Computed values

Crystal & Symmetry & Method & Lowest optical phonon frequency at Γ (imaginary shown as negative) [cm⁻¹] \\
\hline
SrSnO$_2$ & P4mm & optB88-vdW & 135.4 \\